{"compound": "(111) facet of Y₂O₃ in the bixbyite structure, hydroxylated to 3.1 bridging OH per nm²", "system": "S atom (in CH3O3S; bonded to 3 O and C) of the adsorbed product of the step OH* + MeSO3H → O3SMe* + H2O, coverage 0.52 per nm²", "method": "r²SCAN ΔSCF on r²SCAN+rVV10 geometries", "remark": "its lab check passed, but had no case like this; the product may have lower forms", "S 2p3/2 binding energy (referenced to the vacuum level of the adsorbate-free surface, calibrated to one measured line) [eV]": 173.21}
{"compound": "baddeleyite (O₂Zr)", "system": "S-for-O substitution (S_O), charge +3, spin 1/2, on the O site with 3 Zr at a mean 2.09 Å, about C1 symmetry, nucleus: Zr with 6 O at 2.03 to 2.30 Å and 1 S at 2.98 Å, 2.98 Å from the atom with the most spin", "method": "DD-PBE0 on HSE06 geometries", "remark": "this charge is never the stable one", "⁹¹Zr quadrupole coupling constant C_Q [MHz]": -62.4, "Voronoi spin population of the atom [electrons]": 0.025}
{"compound": "interstitial fluorine in amorphous gallium zinc oxide (Ga:Zn = 5:1)", "system": "charge -1, as a fluoride ion, with F bonded to Ga at 1.96 Å, Ga at 2.03 Å", "method": "r²SCAN", "remark": "a learned potential made the glass", "highest local vibrational mode frequency of the defect (harmonic, frozen host) [cm^-1]": 387, "q_Bader of that F [e]": -0.80}
{"compound": "a-InGaZnO (In:Ga:Zn = 1:4:1)", "system": "O atom (neighbours Ga at 1.80 Å (which has 4 O), Zn at 1.89 Å (4 O), In at 2.19 Å (6 O); 3.69 Å from the defect) at interstitial H (charge -1; as H on metal; nearest metals Zn at 1.7 Å, In at 1.8 Å, Ga at 2.8 Å, Ga at 2.9 Å and Ga at 3.4 Å)", "method": "r²SCAN", "remark": "such values missed their lab check; a learned potential made the glass; usually not the lowest form at this charge", "¹⁷O QCC (C_Q) [MHz]": 5.80, "quadrupolar asymmetry": 0.60}
{"compound": "In2O3 (Ia-3) with Lu on 1.56% of the In sites (4.8×10²⁰ cm⁻³)", "system": "periodic array of neutral dopants, site beside 6 O, at the undoped r2SCAN lattice, site symmetry 2, no spin-orbit coupling", "method": "LAK on r²SCAN geometries", "remark": "the same calculation in HSE06 missed its lab check; another form is close in energy, and other methods may prefer it", "calculated E_g(doped) − E_g(undoped), taken between host-like band edges [eV]": 0.045}
{"compound": "β-Si₃N₄(0001) at surface densities of 6.0 Cl nm⁻² and 6.0 NH nm⁻²", "system": "etch step (*N)2(*NH)SiCl + HF(g) + H2O(g) → (*N)2(*NH)SiF + HCl(g) + H2O(g) (HF replacing Cl, with H2O as the proton's relay), 1.50 nm² cell", "method": "transition-state theory on rev-vdW-DF2//r²SCAN+rVV10", "remark": "r2SCAN+rVV10 missed its lab check on barriers", "log10 of the rate constant in s⁻¹ for reaction from the adsorbed state at 25 °C": -10.1, "log10 of the rate constant in s⁻¹ for reaction from the adsorbed state at 250 °C": -1.2, "log10 of the rate constant in s⁻¹ for reaction from the adsorbed state at 600 °C": 3.5}
{"compound": "amorphous In-Ga-Zn oxide (In:Ga:Zn = 10:1:1)", "system": "In atom (bonded to 5 O at 2.02 to 2.19 Å), defect-free, quenched sample 6", "method": "LAK on r²SCAN geometries", "remark": "such values missed their lab check, which had only other elements; a learned potential made the glass", "C_Q(¹¹⁵In) [MHz]": -88}
{"compound": "hydroxylated anatase TiO₂(001) surface (4.7 terminal OH/nm²)", "system": "surface Ti atom (bonded to 6 O; 1.5 Å below the adsorbate-free surface's top heavy atom) beside intact adsorbed Si(nPr)Cl3, coverage 0.78 per nm²", "method": "HSE06 ΔSCF on r²SCAN+rVV10 geometries", "remark": "its lab check passed, but had no case like this; the real surface's full reconstruction is left out; its calibration, in a metal, may not carry over; less sure, as electrons probably drifted into a level that the hole pulls down; less sure for a transition metal in a compound", "Ti 2p3/2 binding energy (referenced to the vacuum level of the adsorbate-free surface, calibrated to one measured line) [eV]": 463.63}
{"compound": "a Si vacancy near the interface of SiO2 on the polar faces of 4H-SiC (model 3)", "system": "0.6 Å into the 4H-SiC from interface 1, the Si face, (0001), of 4H-SiC against SiO2, at a site bonded to 3 C + 1 O", "method": "HSE06", "remark": "one site in one model; this method missed its lab check", "isotropic C-13 hyperfine coupling of the atom with the most spin at charge state -3 [MHz]": 134.9}
{"compound": "wurtzite CdSe", "space_group": "P63mc", "system": "Bi on Se's site", "method": "HSE06", "shortest Bi–Se bond length, q = +3 [Å]": 2.76, "Bi displacement from the ideal lattice site, charge state +3 [Å]": 2.33, "shortest Bi–Cd bond length, q = +1 [Å]": 2.85, "Bi displacement from the ideal lattice site, charge state +1 [Å]": 0.06, "shortest Bi–Cd bond length, q = 0 [Å]": 2.79, "Bi displacement from the ideal lattice site, charge state 0 [Å]": 0.07}
{"compound": "4H-SiC", "space_group": "P63mc", "system": "Sc on Si's site next to Sc on Si's site, on the quasi-cubic site of Si and the quasi-cubic site of Si, net spin 1 μB at charge -1 and 0 μB at charge -2", "method": "DD-r²SCAN", "remark": "the pair isn't bound at some charges", "(-/2-) charge transition level above the VBM [eV]": 1.10, "(-/2-) charge transition level below the CBM [eV]": 2.40}
{"compound": "atomic Cl adsorbed on Si-terminated C54-TiSi2(111) precovered with 10.3 CH3 per nm²", "system": "1.36 nm² cell", "method": "rev-vdW-DF2", "remark": "the surface itself rearranges; the layer rearranges into a higher form than its reference, and a lower one may exist; an adsorbed state may be short-lived; the layer has a lower arrangement that the search missed; may include a further rebuilding of the surface", "nearest-neighbour Cl_ads–Si_surf distance [Å]": 2.25}
{"compound": "free-standing (001) slab of polar orthorhombic (Pca21) ZrO₂ with 6 cation layers", "system": "polar axis c, 1×2 cell, with 2 × (OH⁻ added on the positive face and H⁺ added on the negative face), doped with 1 Ca for Zr and 1 O vacancy per 53 Å² cell, dopants in the middle layers", "method": "r²SCAN+rVV10", "remark": "not checked against measurements; includes a rearrangement of a face", "Ca solution energy with rock-salt CaO as the Ca source and monoclinic ZrO₂ as the sink [eV per Ca]": 0.026}
{"compound": "monoclinic HfO2", "space_group": "P21/c", "system": "S on O's site next to Sr on Hf's site, charge +1, spin 1/2, on the O site with 3 Hf at a mean 2.08 Å, about C1 symmetry, nucleus: O with 3 Hf at 2.04 to 2.13 Å, 2.55 Å from the atom with the most spin", "method": "HSE06", "remark": "this charge is never the stable one", "smallest-magnitude principal value of the ¹⁷O hyperfine tensor [MHz]": -9.12, "principal component of A(¹⁷O) with the second-largest magnitude [MHz]": -9.13, "¹⁷O HFC principal value A_ii (greatest in magnitude) [MHz]": -36.5, "core-polarization contribution to the ¹⁷O isotropic hyperfine coupling constant [MHz]": 7.26}
{"compound": "ordered In₀.₂₅Al₀.₇₅As", "space_group": "No. 215", "system": "W in an interstitial position (Wᵢ), an ordered alloy, in the growth that favours it most, with chemical potentials relative to the elements of 0 eV for W", "method": "r²SCAN with HSE06 band edges", "remark": "a lower state may be missing; an unsure finite-size correction; not checked against measurements", "defect formation energy of the +3 charge state for E_F at the valence band edge [eV]": 2.90}
{"compound": "cation-deficient wurtzite Al₀.₇₅Sc₀.₂₅N with 2.08% of cation sites vacant to compensate Zr on 6.25% of cation sites", "system": "(0001) film at -1% biaxial strain, one quasi-random Al32Sc12Zr3N48 cell, lowest unconstrained path found for polarization reversal in 48 formula units", "method": "PBEsol", "remark": "not checked against measurements", "activation barrier for ferroelectric switching [meV per formula unit]": 60.5}
{"compound": "amorphous Al₂O₃ on an amorphous InGa₃Zn₂O₈ substrate", "system": "O atom (bonded to 1 H at 1.00 Å and 2 Al at 1.78 to 1.86 Å; bonded to the added H; 1.9 Å into the amorphous Al2O3 from the interface) at an O vacancy with added 2 H (charge +4; 0.4 Å into the amorphous Al2O3 from the interface) in a stack", "method": "PBEsol ΔSCF on HSE06 geometries", "remark": "atoms' shifts narrowly missed their lab check; one small model of the interface; includes a wider rearrangement of the stack; an unsure alignment; the passivant doesn't stay bonded at the defect", "ΔBE(O 1s) vs. the interior mean of defect-free amorphous Al₂O₃ [eV]": 2.13, "initial-state O 1s CLS vs. the mean line of the defect-free a-Al₂O₃ interior [eV]": 1.83, "final-state contribution to the O 1s core-level shift relative to the mean line inside defect-free amorphous Al₂O₃ [eV]": 0.30}
{"compound": "a-InGaZnO (In:Ga:Zn = 2:2:1)", "system": "O atom (of a hydroxyl; neighbours Ga at 1.93 Å (which has 4 O), Zn at 2.05 Å (4 O), In at 2.24 Å (6 O); H at 0.980 Å; 0.98 Å from the defect) at interstitial H (charge +1; as a hydroxyl; nearest metals Ga at 2.4 Å, Zn at 2.6 Å, In at 2.7 Å, Ga at 2.8 Å and In at 2.9 Å), 1 eV broadening, energy scale calibrated to ZnO's measured peak", "method": "LAK with a full core hole on r²SCAN geometries", "remark": "such values missed their lab check; a learned potential made the glass", "O K-edge onset energy (σ = 0.25 Mb) [eV]": 534.56, "intensity-weighted mean energy of the O K-edge absorption (528–548 eV) [eV]": 539.53, "X-ray energy at which the O K-edge absorption has its only peak [eV]": 538.1}
{"compound": "Ru monomer at a triangular-microfacet B step of Ru(0001) with every third edge atom replaced by Ta", "method": "PBEsol", "remark": "the same calculation in r2SCAN+rVV10 missed its lab check on metal adatoms; the added element's arrangement is assumed", "ΔE_ads at the bottom of the step, from the free atom (negative for exothermic adsorption) [eV]": -6.965}
{"compound": "amorphous indium-zinc oxide (5:1 In:Zn)", "system": "O atom (bonded to 3 In; 3.41 Å from the defect) at interstitial H (charge -1; as H on metal; nearest metals In at 1.9 Å, In at 1.9 Å, In at 2.3 Å, In at 3.0 Å and Zn at 3.6 Å)", "method": "r²SCAN", "remark": "such values missed their lab check; a learned potential made the glass; usually not the lowest form at this charge", "¹⁷O QCC (C_Q) [MHz]": 3.30, "quadrupolar asymmetry": 0.70}
{"compound": "NH/TiN(111) (1 ML, bulk-continuation N sites)", "system": "N atom (in C6H18N3Zr; bonded to 2 C and Zr; accepting an H bond from N; one of 3 alike) of the adsorbed product of the step N-H* + Zr(NMe2)4 → N-Zr(NMe2)3* + HNMe2, coverage 1.08 per nm²", "method": "r²SCAN ΔSCF on r²SCAN+rVV10 geometries", "remark": "its lab check passed, but had no case like this; an idealized termination; the product may have lower forms; the hole is probably overscreened in this small cell", "binding energy of the N 1s photoemission line (zero at the Fermi level, calibrated using one measured line) [eV]": 398.02, "N 1s BE shift from the substrate signal [eV]": 0.80, "final-state contribution to the N 1s core-level shift relative to the substrate peak [eV]": 1.64}
{"compound": "α-Al₂O₃", "space_group": "No. 167", "system": "Hf-for-Al substitution neighboring H in an interstitial position (Hf_Al–Hᵢ), net spin 1 μB at charge -1 and 0 μB at charge -2, in a metastable form at charge -1", "method": "DD-r²SCAN", "remark": "one vibration describes it poorly; such barriers missed their lab check, and real ones can be far lower", "classical e⁻ capture barrier (CCD curve crossing, q_initial = -1) [eV]": 0.02, "Marcus barrier height for electron trapping at the defect with charge -1 [eV]": 0.00}
{"compound": "thermal ALD process for Ti₅Si₃ with TiI₄ as the first precursor and SiH₃N(CH₃)₂ as the second reactant on Si- and Ti-co-terminated Ti₅Si₃(0001)", "system": "doses: 10 Pa for 2 s then 100 Pa for 10 s, with 5 s purges", "method": "a mean-field microkinetic model on rev-vdW-DF2 (worse than guessing on published processes)", "remark": "this model missed its lab check; no growth of Ti5Si3; that may be false, as this functional puts deposition too far uphill; not yet steady", "net per-cycle Si growth at 200 °C [atoms/nm²]": 0.00, "net per-cycle Ti growth at 200 °C [atoms/nm²]": 0.00}
{"compound": "the aqueous equilibrium [Ru(C2O4)(H2O)4] ⇌ [Ru(C2O4)(OH)(H2O)3]⁻ + H⁺", "system": "ligand, in any protonation state: oxalate", "method": "ωB97M-V/C-PCM//B3LYP-D4 with no outer waters and a literature proton hydration energy", "remark": "the same calculation in ωB97M-V/SMD missed its lab check", "pKa (25 °C)": 12.7}